orthorhombic MgCdAl$_{2}$In$_{2}$S$_{8}$ in Imm2, orthorhombic by HSE03 (remark: doubtful: it includes the strain energy of another functional's geometry) -> energy relative to the composition-weighted average of MgCdIn$_{4}$S$_{8}$ and MgCdAl$_{4}$S$_{8}$ in their F$\bar{4}$3m forms 17.84 meV per atom